{"formula": "anatase titanium(IV) oxide", "sg": "I4_1/amd", "case": "+2% uniaxial strain along [110]", "xc": "PBEsol", "lowest Γ-point phonon frequency excluding acoustic modes (imaginary reported as negative) [1/cm]": 124.0}
{"formula": "wurtzite aluminium antimonide", "sg": "P6_3mc", "case": "+1.5% biaxial strain in the (0001) plane", "xc": "LDA", "lowest Γ-point phonon frequency excluding acoustic modes (imaginary reported as negative) [1/cm]": 45.07}
{"formula": "rhombohedral GeBiSbTe4", "sg": "R3m", "xc": "MACE-MPA-0 (machine-learned potential)", "lowest Γ-point phonon frequency excluding acoustic modes (imaginary reported as negative) [1/cm]": 16.72}
{"formula": "trigonal ordered CdSe0.5Te0.5", "sg": "P3m1", "xc": "PBE+D3(BJ)", "lowest Γ-point phonon frequency excluding acoustic modes (imaginary reported as negative) [1/cm]": 26.04}
{"formula": "MoSSe", "sg": "P-6m2", "case": "+0.5% uniaxial strain along [0001]", "xc": "PBE+D3(BJ)", "lowest Γ-point phonon frequency excluding acoustic modes (imaginary reported as negative) [1/cm]": 32.86}
{"formula": "Mg2SSe", "sg": "P3m1", "xc": "PET-OMat-S (machine-learned potential)", "lowest Γ-point phonon frequency excluding acoustic modes (imaginary reported as negative) [1/cm]": 69.45}
{"formula": "CrTi6C4Ge", "sg": "P-6m2", "xc": "PET-OMat-S (machine-learned potential)", "lowest Γ-point phonon frequency excluding acoustic modes (imaginary reported as negative) [1/cm]": 66.83}
{"formula": "BN", "sg": "P-6m2", "case": "+1.5% shear strain between [1-100] and [0001]", "xc": "GFN1-xTB (tight binding)", "remark": "doubtful: differences from other cells or methods may come from unequal k-meshes, smearings or other settings", "lowest Γ-point phonon frequency excluding acoustic modes (imaginary reported as negative) [1/cm]": 11.73}
{"formula": "rock-salt silver monochloride", "case": "+2.4% biaxial strain in the (111) plane, other dimensions held", "xc": "PBE", "lowest Γ-point phonon frequency excluding acoustic modes (imaginary reported as negative) [1/cm]": 65.39}
{"formula": "trigonal YInN2", "sg": "P3m1", "xc": "PBE", "lowest Γ-point phonon frequency excluding acoustic modes (imaginary reported as negative) [1/cm]": 99.87}
{"formula": "trigonal NaAuCl2", "sg": "P3m1", "xc": "MACE-MPA-0 (machine-learned potential)", "lowest Γ-point phonon frequency excluding acoustic modes (imaginary reported as negative) [1/cm]": 14.64}
{"formula": "monoclinic GaAlSe3", "sg": "Cm", "xc": "MACE-MPA-0 (machine-learned potential)", "lowest Γ-point phonon frequency excluding acoustic modes (imaginary reported as negative) [1/cm]": 49.00}
{"formula": "rhombohedral MoAsBr", "sg": "R3m", "case": "at 2 GPa", "xc": "LDA", "lowest Γ-point phonon frequency excluding acoustic modes (imaginary reported as negative) [1/cm]": 151.6}
{"formula": "HfSSe", "sg": "P2/m", "xc": "PBE+D3(BJ)", "lowest Γ-point phonon frequency excluding acoustic modes (imaginary reported as negative) [1/cm]": 58.28}
{"formula": "trigonal elemental selenium", "sg": "P3_121", "case": "+4.5% biaxial strain in the (0001) plane", "xc": "PBE+D3(BJ)", "lowest Γ-point phonon frequency excluding acoustic modes (imaginary reported as negative) [1/cm]": 113.4}
{"formula": "Heusler Co2MnGa", "xc": "PET-OMat-S (machine-learned potential)", "lowest Γ-point phonon frequency excluding acoustic modes (imaginary reported as negative) [1/cm]": 224.8}
{"formula": "AsGaS2Te", "sg": "Imm2", "xc": "PET-MAD-S 1.6 (machine-learned potential)", "remark": "doubtful: it relaxed to a cell whose proportions differ from the given one's by over 8%", "lowest Γ-point phonon frequency excluding acoustic modes (imaginary reported as negative) [1/cm]": -188.2}
{"formula": "Fe2Pt2PdNi", "sg": "Cm", "xc": "EAM (force field)", "lowest Γ-point phonon frequency excluding acoustic modes (imaginary reported as negative) [1/cm]": 73.25}
{"formula": "trigonal MgNi2O3", "sg": "P-3m1", "xc": "PET-OMat-S (machine-learned potential)", "lowest Γ-point phonon frequency excluding acoustic modes (imaginary reported as negative) [1/cm]": 157.9}
{"formula": "monoclinic ZrWS4", "sg": "P2/m", "xc": "rVV10", "lowest Γ-point phonon frequency excluding acoustic modes (imaginary reported as negative) [1/cm]": 77.53}
{"formula": "monoclinic RuFeSe4", "sg": "P2/m", "xc": "WC", "lowest Γ-point phonon frequency excluding acoustic modes (imaginary reported as negative) [1/cm]": 133.2}
{"formula": "cubic AgCu2Bi", "sg": "F-43m", "case": "on the lattice of AgCu2Sn", "xc": "PET-OMat-S (machine-learned potential)", "lowest Γ-point phonon frequency excluding acoustic modes (imaginary reported as negative) [1/cm]": 95.04}
{"formula": "half-Heusler ScPdSb", "sg": "F-43m", "case": "+2.25% biaxial strain in the (110) plane", "xc": "PBEsol", "lowest Γ-point phonon frequency excluding acoustic modes (imaginary reported as negative) [1/cm]": 160.0}
{"formula": "LaScO3", "sg": "P3m1", "xc": "MACE-MPA-0 (machine-learned potential)", "lowest Γ-point phonon frequency excluding acoustic modes (imaginary reported as negative) [1/cm]": -78.90}
{"formula": "carbon", "case": "free-standing 2D crystal, -0.8% biaxial strain in its plane", "xc": "PBEsol", "lowest Γ-point phonon frequency excluding acoustic modes (imaginary reported as negative) [1/cm]": 876.3}
{"formula": "Cs2TlNiF6", "sg": "Fm-3m", "xc": "PET-OMat-S (machine-learned potential)", "lowest Γ-point phonon frequency excluding acoustic modes (imaginary reported as negative) [1/cm]": 65.87}
{"formula": "AgInAsCl", "sg": "P3m1", "case": "+2% biaxial strain in the (0001) plane, other dimensions held", "xc": "PBEsol", "lowest Γ-point phonon frequency excluding acoustic modes (imaginary reported as negative) [1/cm]": 22.35}
{"formula": "rhombohedral Cu3TeS3Cl", "sg": "R3m", "xc": "r²SCAN", "lowest Γ-point phonon frequency excluding acoustic modes (imaginary reported as negative) [1/cm]": 64.53}
{"formula": "gray arsenic", "sg": "R-3m", "case": "+2.4% uniaxial strain along [1-100]", "xc": "SevenNet-l3i5+D3(BJ) (machine-learned potential)", "lowest Γ-point phonon frequency excluding acoustic modes (imaginary reported as negative) [1/cm]": 154.0}
{"formula": "hexagonal manganese diboride", "sg": "P6/mmm", "case": "-2.4% biaxial strain in the (11-20) plane", "xc": "r²SCAN", "remark": "not the ground state; doubtful", "lowest Γ-point phonon frequency excluding acoustic modes (imaginary reported as negative) [1/cm]": 329.2}
{"formula": "cubic ordered Mg0.75Cd0.25S", "sg": "P-43m", "xc": "PBEsol", "lowest Γ-point phonon frequency excluding acoustic modes (imaginary reported as negative) [1/cm]": 78.52, "mean clamped-ion dielectric constant": 4.563, "static refractive index n(0) averaged over directions": 2.136, "ne − no": 0.000}
{"formula": "tetragonal ordered Na0.5Li0.5Br", "sg": "P4/mmm", "xc": "PBEsol", "lowest Γ-point phonon frequency excluding acoustic modes (imaginary reported as negative) [1/cm]": 47.04, "mean clamped-ion dielectric constant": 3.187, "static refractive index n(0) averaged over directions": 1.785, "ne − no": 0.000}